Computed values

Calculations on the (001) surface of LiCrGe2O6 [C2/c] (5.1 Å film) with GGA-PBEsol yield an electron affinity of 4.91 eV.

With HSE, we obtain for the (001) facet of Li3Ba2NbN4 [C2/c] (19.1 Å thick film) an electron affinity of 1.09 eV.

Calculations on a (11-20)-oriented film of YTlGeBr6 (≈14-Å-thick layer with the outermost Br substituted by I, indices in the ordered crystal's lattice basis) with r²SCAN yield an electron affinity of 3.17 eV.

Calculations on the (100) facet of PbCdZn2Se4 [I-4] (15.3 Å thick film) with r²SCAN yield an electron affinity of 3.59 eV.

Calculations on the (100) surface of GaAl4AsSb4 [Imm2] (4.3 Å film) with HSEsol yield an electron affinity of 3.60 eV.

Calculations on a sheet of MoSeTe [Pnnm] (3 layers) with rVV10 yield an electron affinity of 4.12 eV.

With LDA, we obtain for a 2D slab of CdAt2 [R-3m] (layer count 2) an electron affinity of 4.20 eV.

Calculations on the (100) facet of Rb2AgBiCl6 [I4/m] (14.6 Å thick film) with HISS yield an electron affinity of 3.38 eV.